Crystal & Space group & Case & Functional & Result \\
\hline
BaO6Si2Sr & P21 & - & r2SCAN with spin-orbit coupling, ΔSCF scaled to measurement & energy of Pb²⁺'s A band in absorption 4.91 eV \\
orthorhombic barium metasilicate & - & - & r2SCAN with spin-orbit coupling, ΔSCF scaled to measurement & energy of Pb²⁺'s A band in absorption 4.75 eV \\
BaSi2O5 (barium disilicate) & Pmn21 & ion: Pb2+ & r2SCAN with spin-orbit coupling, ΔSCF scaled to measurement & energy of Pb²⁺'s A band in absorption 5.25 eV; energy of Pb²⁺'s emission 3.67 eV \\